delafossite PdCoO<sub>2</sub>, Al-for-Co substitution (AlCo), substituted fraction x = 1/7 by PBE → DOS within ~0.4 eV of E<sub>F</sub> 0.304 states/eV per atom
GdY<sub>5</sub> [Pm] by PBEsol → DOS within ~0.4 eV of E<sub>F</sub> 1.725 states/eV per atom, spin polarization near the Fermi level -7.69 %, largest atomic spin magnetic moment 7.278 Bohr magnetons
TiMo<sub>2</sub>SiC<sub>4</sub> [P3m1] by PBEsol → DOS within ~0.4 eV of E<sub>F</sub> 0.490 states/eV per atom
PdCrO<sub>2</sub> [R-3m], neutral Pd vacancy (VPd), 28-atom host supercell by PBE (remark: not the ground state) → DOS within ~0.4 eV of E<sub>F</sub> 0.467 states/eV per atom, spin polarization near the Fermi level 45.61 %, total spin moment per cell 19.25 Bohr magnetons, largest atomic spin magnetic moment 2.742 Bohr magnetons
GaAlNAs [R3m] by PBE → DOS within ~0.4 eV of E<sub>F</sub> 0.146 states/eV per atom
Sr<sub>2</sub>CuO<sub>2</sub>I<sub>2</sub>, La-for-Sr substitution (LaSr) in a sheet, dopant: La, 25% by PBE+D3(BJ) → DOS within ~0.4 eV of E<sub>F</sub> 0.090 states/eV per atom
ordered Ta<sub>0.75</sub>Nb<sub>0.25</sub>C [Pm-3m], W-for-Nb substitution (WNb), substituted fraction x = 1/4 by optB88-vdW → DOS within ~0.4 eV of E<sub>F</sub> 0.335 states/eV per atom
NbCrN [P4/nmm], Mo-for-Cr substitution (MoCr), substituted fraction x = 1/8 by PBEsol → DOS within ~0.4 eV of E<sub>F</sub> 0.402 states/eV per atom
CSi<sub>3</sub> [R3m] by revPBE (remark: doubtful) → DOS within ~0.4 eV of E<sub>F</sub> 0.192 states/eV per atom
LaMo6S8 [R-3], neutral S interstitial, 30-atom cell by PBE (remark: doubtful) → DOS within ~0.4 eV of E<sub>F</sub> 0.275 states/eV per atom
Cu₆AlBi intermetallic [P6̄m2] by PBEsol → DOS within ~0.4 eV of E<sub>F</sub> 0.315 states/eV per atom
TaNbSi2C4 [P3m1] by PBEsol → DOS within ~0.4 eV of E<sub>F</sub> 0.369 states/eV per atom
WGeSi [I4mm] by PBEsol → DOS within ~0.4 eV of E<sub>F</sub> 0.212 states/eV per atom
NbWS2Se2 [P-6m2], V substituting for Nb, 1 in 4 by LDA → DOS within ~0.4 eV of E<sub>F</sub> 0.405 states/eV per atom, total spin moment per cell 0.002 Bohr magnetons, largest atomic spin magnetic moment 0.001 Bohr magnetons
FeCoPd<sub>4</sub> [Cm] by PBEsol (remark: doubtful) → DOS within ~0.4 eV of E<sub>F</sub> 0.919 states/eV per atom, spin polarization near the Fermi level -57.10 %
WSiC<sub>2</sub> [P6<sub>3</sub>mc] by LAK → DOS within ~0.4 eV of E<sub>F</sub> 0.351 states/eV per atom